ωB97X-D3(BJ) predicts that the entrance-channel complex of the protolysis NbCl5(g) + CH3CH(CH3)OH(g) → Nb(CH3CH(CH3)O)Cl4(g) + HCl(g) (in the singlet electronic state) has a r(Nb–Cl) of the scissile bond of 2.33 Å, a Mayer bond order (MBO) of the Nb–Cl bond cleaved during the reaction of 1.06, a r(H–O) of the scissile bond of 0.97 Å, a Mayer bond order (MBO) of the H–O bond cleaved during the reaction of 0.93, a Nb–O separation for the bond created by the reaction of 2.26 Å and a Mayer bond order of the Nb–O bond formed in the reaction of 0.30.
ωB97X-D3(BJ) gives the gas-phase ligand-exchange reaction NbF5 + SiCl4 → NbClF4 + SiCl3F a length of the new niobium–chlorine bond in the first reaction product of 2.25 Å, a Mayer bond order of the first product's new niobium–chlorine bond of 1.12, a q_Hirshfeld(Nb) in product 1 of 1.06 e, an interatomic distance R(Si-F) of the newly created bond in the second product of 1.58 Å, a Mayer bond order of the new Si-F bond in the second product of 1.18 and a Hirshfeld charge on Si in the second product of 0.42 e.
ωB97X-D3(BJ) gives the gas-phase ligand-exchange reaction NbF5 + AlCl3 → NbClF4 + AlCl2F a length of the new niobium–chlorine bond in the first reaction product of 2.25 Å, a Mayer bond order of the first product's new niobium–chlorine bond of 1.12, a q_Hirshfeld(Nb) in product 1 of 1.06 e, an interatomic distance R(Al-F) of the newly created bond in the second product of 1.64 Å, a Mayer bond order of the new Al-F bond in the second product of 1.15 and a Hirshfeld charge on Al in the second product of 0.64 e.
ωB97X-D3(BJ) predicts that the product complex of the gas-phase ligand exchange NbCl5 + Al(N(CH3)2)3 → Nb(N(CH3)2)Cl4 + Al(N(CH3)2)2Cl (singlet) has a r(Nb–Cl) of the scissile bond of 2.57 Å, a Mayer bond order (MBO) of the Nb–Cl bond cleaved during the reaction of 0.63, a r(Al–N) of the scissile bond of 3.60 Å, a Mayer bond order (MBO) of the Al–N bond cleaved during the reaction of 0.00, a Nb–N separation for the bond created by the reaction of 1.94 Å and a Mayer bond order of the Nb–N bond formed in the reaction of 1.24.
ωB97X-D3(BJ) gives the reactant complex of the gas-phase insertion NbCl5 + SiF2 → Nb(SiClF2)Cl4 (singlet) a r(Nb–Cl) of the scissile bond of 2.47 Å, a Mayer bond order (MBO) of the Nb–Cl bond cleaved during the reaction of 0.73, a Nb–Si separation for the bond created by the reaction of 3.37 Å, a Mayer bond order of the Nb–Si bond formed in the reaction of 0.05, a Si–Cl separation for the bond created by the reaction of 2.50 Å and a Mayer bond order of the Si–Cl bond formed in the reaction of 0.46.
ωB97X-D3(BJ) gives the gas-phase protolysis NbCl5 + H2O2 → Nb(OOH)Cl4 + HCl a length of the reacting Nb–Cl bond in the first reactant of 2.30 Å, a Mayer bond order of the reacting Nb-Cl bond in the first reactant of 1.13, a Hirshfeld partial charge on the Nb atom of the first reactant of 0.74 e, a reacting H-O bond distance in reactant 2 of 0.97 Å and a Mayer bond order in reactant 2 of the H–O bond involved in the reaction of 0.98.
ωB97X-D3(BJ) gives the gas-phase ligand exchange NbF5 + BCl3 → NbClF4 + BCl2F a length of the new niobium–chlorine bond in the first reaction product of 2.25 Å, a Mayer bond order of the first product's new niobium–chlorine bond of 1.12, a q_Hirshfeld(Nb) in product 1 of 1.06 e, an interatomic distance R(B-F) of the newly created bond in the second product of 1.32 Å, a Mayer bond order of the new B-F bond in the second product of 1.27 and a Hirshfeld charge on B in the second product of 0.25 e.
ωB97X-D3(BJ) gives NbCl5 + HN(CH3)2 → Nb(N(CH3)2)Cl4 + HCl (protonolysis, gas phase) a length of the reacting Nb–Cl bond in the first reactant of 2.30 Å, a Mayer bond order of the reacting Nb-Cl bond in the first reactant of 1.13, a Hirshfeld partial charge on the Nb atom of the first reactant of 0.74 e, a reacting H-N bond distance in reactant 2 of 1.01 Å and a Mayer bond order in reactant 2 of the H–N bond involved in the reaction of 0.98.
ωB97X-D3(BJ) gives the complex between the products Nb(CH3)3Cl and HCl of the gas-phase Nb(CH3)3Cl2 + H abstraction reaction (total electron spin 1/2) a r(Nb–Cl) of the scissile bond of 2.78 Å, a Mayer bond order (MBO) of the Nb–Cl bond cleaved during the reaction of 0.30, a H–Cl separation for the bond created by the reaction of 1.28 Å and a Mayer bond order of the H–Cl bond formed in the reaction of 0.95.
ωB97X-D3(BJ) gives the gas-phase abstraction NbCl5 + SiCl3 → NbCl4 + SiCl4 a length of the reacting Nb–Cl bond in the first reactant of 2.30 Å, a Mayer bond order of the reacting Nb-Cl bond in the first reactant of 1.13 and a Hirshfeld partial charge on the Nb atom of the first reactant of 0.74 e.
ωB97X-D3(BJ) gives an intermediate in the gas-phase ligand-exchange reaction NbCl5 + AlI3 → NbCl4I + AlClI2 (singlet state, after bond formation but before bond cleavage) a r(Nb–Cl) of the scissile bond of 2.60 Å, a Mayer bond order (MBO) of the Nb–Cl bond cleaved during the reaction of 0.56, a r(Al–I) of the scissile bond of 2.58 Å, a Mayer bond order (MBO) of the Al–I bond cleaved during the reaction of 0.70, a Nb–I separation for the bond created by the reaction of 2.88 Å and a Mayer bond order of the Nb–I bond formed in the reaction of 0.71.
ωB97X-D3(BJ) gives the NbCl5 + N2H4 → Nb(NH2NH)Cl4 + HCl TS (protolysis, gas phase) (step 2 of 2 on the singlet surface) a r(Nb–Cl) of the scissile bond of 4.02 Å, a Mayer bond order (MBO) of the Nb–Cl bond cleaved during the reaction of 0.05, a r(H–N) of the scissile bond of 1.16 Å, a Mayer bond order (MBO) of the H–N bond cleaved during the reaction of 0.58, a Nb–N separation for the bond created by the reaction of 2.14 Å and a Mayer bond order of the Nb–N bond formed in the reaction of 1.29.
ωB97X-D3(BJ) gives an intermediate in the gas-phase ligand-exchange reaction NbCl5 + AlH3 → NbHCl4 + AlH2Cl (singlet state, after bond formation but before bond cleavage) a r(Nb–Cl) of the scissile bond of 2.59 Å, a Mayer bond order (MBO) of the Nb–Cl bond cleaved during the reaction of 0.54, a r(Al–H) of the scissile bond of 1.72 Å, a Mayer bond order (MBO) of the Al–H bond cleaved during the reaction of 0.36, a Nb–H separation for the bond created by the reaction of 1.86 Å and a Mayer bond order of the Nb–H bond formed in the reaction of 0.55.
PBE0-D3(BJ) predicts that gaseous NbOCl3 has a Nb–Cl(ligand) bond length at the Nb centre of 2.275 Å, a Nb–O(ligand) bond length at the Nb centre of 1.669 Å, an IAO atomic charge at the Nb centre of 1.41 e and a Bader charge on the central Nb of 2.45 e.
ωB97X-D3(BJ) gives the association complex formed by Nb(CH3)3Cl2 and AlH3 in the gas phase before they exchange ligands to yield NbH(CH3)3Cl and AlH2Cl (in the singlet electronic state) a r(Nb–Cl) of the scissile bond of 2.31 Å, a Mayer bond order (MBO) of the Nb–Cl bond cleaved during the reaction of 1.12, a r(Al–H) of the scissile bond of 1.69 Å, a Mayer bond order (MBO) of the Al–H bond cleaved during the reaction of 0.43, a Nb–H separation for the bond created by the reaction of 1.87 Å and a Mayer bond order of the Nb–H bond formed in the reaction of 0.49.
ωB97X-D3(BJ) predicts that the gas-phase ligand-exchange reaction NbF5 + TiCl4 → NbClF4 + TiCl3F has a length of the new niobium–chlorine bond in the first reaction product of 2.25 Å, a Mayer bond order of the first product's new niobium–chlorine bond of 1.12, a q_Hirshfeld(Nb) in product 1 of 1.06 e, an interatomic distance R(Ti-F) of the newly created bond in the second product of 1.73 Å, a Mayer bond order of the new Ti-F bond in the second product of 1.03 and a Hirshfeld charge on Ti in the second product of 0.52 e.